Calculated properties

Task: estimate the LAK on r²SCAN geometries result for an O atom (bonded to 1 In, 1 Ga and 1 Zn; 2.88 Å from the defect) at an O vacancy (charge 0; the missing O was bonded to 1 In, 1 Ga and 2 Zn; nearest metals Zn at 1.7 Å, Ga at 1.8 Å, Zn at 2.3 Å, In at 2.4 Å and Zn at 2.9 Å) in a-InGaZnO₄ (cooling rate 3 K/ps) (remark: such values missed their lab check; a learned potential made the glass; the sign means little, as η is near 1).
Answer: NQCC C_Q for ¹⁷O 4.10 MHz

Q: What does LAK on r²SCAN geometries give for an O atom (bonded to 2 In and 1 Zn; 3.83 Å from the defect) at interstitial H (charge +1; as a hydroxyl; nearest metals Ga at 2.4 Å, Zn at 2.5 Å, Ga at 3.1 Å, In at 3.2 Å and Zn at 3.7 Å) in amorphous oxide with a metal composition of In:Ga:Zn = 3:2:1 (remark: such values missed their lab check; a learned potential made the glass)?
A: The NQCC C_Q for ¹⁷O is 5.67 MHz.

Task: estimate the r2SCAN meta-GGA result for an O atom (bonded to 3 In and 1 Zn; 2.79 Å from the defect) at an O vacancy holding two H (charge 0; as two H on metals; the missing O was bonded to 3 In; nearest metals In at 2.0 Å, In at 2.1 Å, In at 2.3 Å, In at 2.8 Å and In at 3.3 Å) in amorphous In-Zn oxide (In:Zn = 5:1) (remark: such values missed their lab check; a learned potential made the glass; the sign means little, as η is near 1).
Answer: NQCC C_Q for ¹⁷O -1.79 MHz and EFG asymmetry parameter η 0.98

Task: estimate the r2SCAN meta-GGA result for an O atom (bonded to 1 Ga and 2 Zn; 2.64 Å from the defect) at an O vacancy (charge 0; the missing O was bonded to 2 Ga and 1 Zn; nearest metals Ga at 1.3 Å, Ga at 1.3 Å, Zn at 3.0 Å, Zn at 3.0 Å and Zn at 3.5 Å) in amorphous oxide with a metal composition of In:Ga:Zn = 1:3:6 (remark: such values missed their lab check; a learned potential made the glass; includes a lasting rearrangement of the glass).
Answer: NQCC C_Q for ¹⁷O 4.32 MHz and EFG asymmetry parameter η 0.57

Task: estimate the r2SCAN meta-GGA result for an O atom (bonded to 1 In and 2 Ga at 1.86 to 2.08 Å) in amorphous oxide with a metal composition of In:Ga:Zn = 2:1:1 (pristine structure from quench run 5) (remark: such values missed their lab check; a learned potential made the glass).
Answer: NQCC C_Q for ¹⁷O 4.81 MHz and EFG asymmetry parameter η 0.22

Q: What does LAK on r²SCAN geometries give for an O atom (bonded to 1 In, 1 Ga and 2 Zn at 1.92 to 2.37 Å) in amorphous oxide with a metal composition of In:Ga:Zn = 4:2:3 (pristine structure from quench run 4) (remark: such values missed their lab check; a learned potential made the glass)?
A: The NQCC C_Q for ¹⁷O is -2.01 MHz.

Task: estimate the r²SCAN with semicore states result for an O atom (bonded to 2 In and 1 Ga at 1.84 to 2.22 Å) in amorphous oxide with a metal composition of In:Ga:Zn = 1:1:2 (pristine structure from quench run 4) (remark: such values missed their lab check; a learned potential made the glass).
Answer: NQCC C_Q for ¹⁷O 4.13 MHz

Q: What does r²SCAN with semicore states give for an O atom (bonded to 2 In and 2 Zn at 1.98 to 2.21 Å) (the higher in coupling of 2 such) in amorphous oxide with a metal composition of In:Ga:Zn = 3:1:2 (pristine structure from quench run 2) (remark: such values missed their lab check; a learned potential made the glass; the sign means little, as η is near 1)?
A: The NQCC C_Q for ¹⁷O is 1.98 MHz.

Task: estimate the LAK on r²SCAN geometries result for an O atom (bonded to 3 In and 1 Zn; 2.54 Å from the defect) at an O vacancy holding two H (charge 0; as two H on metals; the missing O was bonded to 2 In and 2 Zn; nearest metals In at 2.2 Å, In at 2.2 Å, Zn at 2.6 Å, Zn at 3.1 Å and In at 3.7 Å) in amorphous oxide with a metal composition of In:Ga:Zn = 2:1:2 (remark: such values missed their lab check; a learned potential made the glass).
Answer: NQCC C_Q for ¹⁷O 1.41 MHz

Q: What does LAK on r²SCAN geometries give for an O atom (bonded to 1 In and 3 Zn; 3.20 Å from the defect) at interstitial H (charge +1; as a hydroxyl; nearest metals Zn at 2.4 Å, Zn at 2.5 Å, Zn at 2.6 Å, Zn at 2.6 Å and Zn at 2.7 Å) in amorphous In-Zn-O with In:Zn = 1:5 (remark: such values missed their lab check; a learned potential made the glass; includes a lasting rearrangement of the glass)?
A: The NQCC C_Q for ¹⁷O is -2.61 MHz.

Q: What does LAK on r²SCAN geometries give for an O atom (bonded to 2 Ga and 2 Zn; 3.36 Å from the defect) at interstitial H (charge -1; as H on metal; nearest metals In at 1.9 Å, In at 2.0 Å, Zn at 2.8 Å, In at 2.9 Å and Ga at 3.2 Å) in amorphous oxide with a metal composition of In:Ga:Zn = 1:4:1 (remark: such values missed their lab check; a learned potential made the glass; usually not the lowest form at this charge)?
A: The NQCC C_Q for ¹⁷O is -2.09 MHz.

Q: What does r²SCAN with semicore states give for an O atom (bonded to 3 In at 2.05 to 2.22 Å) in amorphous In-Ga-O with In:Ga = 3:1 (pristine structure from quench run 4) (remark: such values missed their lab check; a learned potential made the glass)?
A: The NQCC C_Q for ¹⁷O is 6.00 MHz.

Task: estimate the LAK on r²SCAN geometries result for an O atom (bonded to 1 In and 2 Ga; 2.95 Å from the defect) (the lower in coupling of 2 such) at an O vacancy holding two H (charge 0; as two H on metals; the missing O was bonded to 3 Ga; nearest metals Ga at 2.0 Å, Ga at 2.0 Å, Ga at 2.5 Å, Ga at 3.2 Å and Ga at 3.6 Å) in amorphous In-Ga oxide (In:Ga = 1:5) (remark: such values missed their lab check; a learned potential made the glass; the sign means little, as η is near 1).
Answer: NQCC C_Q for ¹⁷O 3.97 MHz

Task: estimate the LAK on r²SCAN geometries result for an O atom (neighbours Ga at 1.84 Å (which has 4 O), Ga at 1.92 Å (4 O), Zn at 2.03 Å (4 O); 2.14 Å from the defect) at an O vacancy (charge 0; the missing O was bonded to 1 In, 2 Ga and 1 Zn; nearest metals Ga at 1.6 Å, In at 1.7 Å, Ga at 2.1 Å, Zn at 2.5 Å and Zn at 3.6 Å) in amorphous oxide with a metal composition of In:Ga:Zn = 1:2:1 (remark: such values missed their lab check; a learned potential made the glass).
Answer: NQCC C_Q for ¹⁷O 5.62 MHz and EFG asymmetry parameter η 0.61

Q: What does r2SCAN meta-GGA give for an O atom (bonded to 3 Ga; 2.40 Å from the defect) at interstitial H (charge -1; as H on metal; nearest metals Ga at 1.5 Å, Ga at 2.9 Å, Ga at 2.9 Å, Ga at 3.0 Å and Ga at 3.3 Å) in non-crystalline Ga₂O₃ (remark: such values missed their lab check; a learned potential made the glass; usually not the lowest form at this charge)?
A: The NQCC C_Q for ¹⁷O is 5.75 MHz and the EFG asymmetry parameter η is 0.44.

Q: What does r2SCAN meta-GGA give for an O atom (neighbours Zn at 1.87 Å (which has 4 O), Zn at 1.88 Å (4 O), Zn at 1.93 Å (4 O); 2.84 Å from the defect) at an O vacancy holding one H (charge -1; as H on metal; the missing O was bonded to 4 Zn; nearest metals Zn at 1.6 Å, Zn at 1.8 Å, Zn at 1.9 Å, Zn at 2.1 Å and Zn at 2.9 Å) in amorphous Ga-Zn-O with Ga:Zn = 1:2 (remark: such values missed their lab check; a learned potential made the glass; it may ionize in a larger cell; metals trap two of the electrons, and in HSE06 such forms are almost never as stable as charge +1)?
A: The NQCC C_Q for ¹⁷O is 4.36 MHz and the EFG asymmetry parameter η is 0.58.

Q: What does HSE06 on r²SCAN geometries give for an O atom (bonded to 3 Ga; 2.61 Å from the defect) at an O vacancy holding two H (charge +2; as one H on metal and a hydroxyl; the missing O was bonded to 1 In and 2 Ga; nearest metals In at 2.0 Å, Ga at 2.2 Å, Ga at 2.2 Å, Ga at 3.2 Å and In at 3.3 Å) in amorphous In-Ga oxide (In:Ga = 1:1) (remark: such values missed their lab check; a learned potential made the glass; the structure isn't a minimum in HSE06)?
A: The NQCC C_Q for ¹⁷O is 5.91 MHz.

Q: What does r2SCAN meta-GGA give for an O atom (of a hydroxyl; neighbours Zn at 2.09 Å (which has 4 O), In at 2.24 Å (6 O), In at 2.26 Å (6 O); H at 0.976 Å; 0.98 Å from the defect) at interstitial H (charge -1; as a hydroxyl; nearest metals Zn at 2.2 Å, Zn at 2.3 Å, In at 2.5 Å, In at 2.6 Å and In at 2.6 Å) in amorphous In-Zn oxide (In:Zn = 1:3) (remark: such values missed their lab check; a learned potential made the glass; it may ionize in a larger cell; metals trap two of the electrons, and in HSE06 such forms are almost never as stable as charge +1; includes a lasting rearrangement of the glass)?
A: The NQCC C_Q for ¹⁷O is -5.94 MHz and the EFG asymmetry parameter η is 0.18.

Q: What does HSE06 on r²SCAN geometries give for an O atom (bonded to 1 In, 1 Ga and 1 Zn; 3.88 Å from the defect) at an O vacancy (charge +2; the missing O was bonded to 2 In and 2 Zn; nearest metals Zn at 2.2 Å, Zn at 2.7 Å, In at 2.9 Å, Ga at 3.1 Å and Ga at 3.1 Å) in amorphous oxide with a metal composition of In:Ga:Zn = 3:1:1 (remark: such values missed their lab check; a learned potential made the glass; the sign means little, as η is near 1)?
A: The NQCC C_Q for ¹⁷O is -3.65 MHz.

Q: What does HSE06 on r²SCAN geometries give for an O atom (bonded to 2 Ga and 1 Zn; 3.02 Å from the defect) at an O vacancy holding two H (charge +2; as one H on metal and a hydroxyl; the missing O was bonded to 2 Ga and 1 Zn; nearest metals Ga at 1.9 Å, Ga at 2.0 Å, Zn at 2.9 Å, Ga at 3.3 Å and Ga at 3.3 Å) in amorphous In-Ga-Zn oxide (In:Ga:Zn = 1:3:2) (remark: such values missed their lab check; a learned potential made the glass)?
A: The NQCC C_Q for ¹⁷O is 5.52 MHz.

Task: estimate the r²SCAN with semicore states result for an O atom (bonded to 3 Ga at 1.84 to 2.05 Å) in amorphous Ga-Zn oxide (Ga:Zn = 5:1) (defect-free, quenched sample 1) (remark: such values missed their lab check; a learned potential made the glass).
Answer: NQCC C_Q for ¹⁷O 6.70 MHz

Q: What does LAK on r²SCAN geometries give for an O atom (bonded to 3 Ga; to 1 In and 2 Ga without the defect; 2.08 Å from the defect) at an O vacancy (charge +2; the missing O was bonded to 4 Ga; nearest metals Ga at 2.1 Å, Ga at 2.1 Å, Ga at 2.1 Å, Ga at 2.2 Å and Ga at 3.3 Å) in amorphous In-Ga-O with In:Ga = 1:2 (remark: such values missed their lab check; a learned potential made the glass)?
A: The NQCC C_Q for ¹⁷O is 4.17 MHz.

Q: What does r2SCAN meta-GGA give for an O atom (bonded to 4 In; 3.21 Å from the defect) at interstitial H (charge +1; as a hydroxyl; nearest metals In at 2.6 Å, In at 2.6 Å, In at 2.7 Å, In at 3.2 Å and In at 3.5 Å) in amorphous oxide with a metal composition of In:Ga:Zn = 4:1:1 (remark: such values missed their lab check; a learned potential made the glass; the structure isn't a minimum in HSE06)?
A: The NQCC C_Q for ¹⁷O is -1.83 MHz and the EFG asymmetry parameter η is 0.81.

Q: What does HSE06 on r²SCAN geometries give for an O atom (bonded to 1 In and 3 Zn; 2.75 Å from the defect) at interstitial H (charge -1; as H on metal; nearest metals Zn at 1.7 Å, Zn at 1.8 Å, In at 2.6 Å, In at 2.9 Å and Ga at 3.0 Å) in amorphous In-Ga-Zn oxide (In:Ga:Zn = 5:1:6) (remark: such values missed their lab check; a learned potential made the glass; usually not the lowest form at this charge; the sign means little, as η is near 1)?
A: The NQCC C_Q for ¹⁷O is -2.78 MHz.